DFT results

crystal & symmetry & system & theory & remark & result \\
\hline
tetragonal YOF & P4/nmm & interstitial Y & HSE06 & - & (3+/2+) defect level above the top of the valence band 3.77 eV; (3+/2+) defect level below the bottom of the conduction band 2.87 eV; (2+/1+) defect level above the top of the valence band 4.31 eV; (2+/1+) defect level below the bottom of the conduction band 2.33 eV; (1+/0) defect level above the top of the valence band 5.51 eV; (1+/0) defect level below the bottom of the conduction band 1.13 eV \\
AgGa$_{0.5}$Al$_{0.5}$O$_2$ & R-3m & randomly substituted solid solution & HSE06 & - & bandgap calculated with spin–orbit coupling (SOC) 2.42 eV; smallest direct gap among the calculated k-points 4.19 eV; calculated bandgap bowing coefficient b -0.09 eV \\
inverse spinel Ga$_2$MgO$_4$ & P4$_1$22 & vacancy on the oxygen sublattice, Wyckoff position 8d at (0.01, 0.26, 0.75), chemical potential limit that minimizes the defect formation energy & r²SCAN with HSE06 band edges & further charges may be stable & defect formation energy at mid-gap 0.86 eV \\
Ge$_7$Si$_{25}$ (001) & P1 & 4 Si termination above 4 Si, 4 Si and Ge$_2$Si$_2$, from the bulk band edges & r2SCAN & - & E$_{vac}$ − E$_{VBM}$ 5.26 eV \\
arsenopyrite (AsFeS) & - & (010) slab, AsS termination above Fe & r2SCAN & - & specific surface energy 1.29 J m-2 \\
LiAlTe2 & I-42d & Te on Al's site & r²SCAN+rVV10 with HSE06 band edges & - & (1−/2−) defect level above the top of the valence band 2.44 eV; (1−/2−) defect level below the bottom of the conduction band 0.64 eV; (2−/3−) defect level above the top of the valence band 2.67 eV; (2−/3−) defect level below the bottom of the conduction band 0.41 eV \\
BPS$_4$ & I222 & beryllium-for-boron substitution, defect formation energy minimized over growth conditions & r²SCAN+rVV10 with HSE06 band edges & further charges may be stable & formation energy in the +1 charge state with the Fermi level at the valence band maximum 1.71 eV; formation energy in the 0 charge state with the Fermi level at the valence band maximum 0.91 eV; formation energy in the -1 charge state with the Fermi level at the valence band maximum 1.86 eV \\
CdI$_6$Pb$_2$ & P-31m & - & HSE06 & - & calculated monolayer bandgap E$_g$ 3.33 eV \\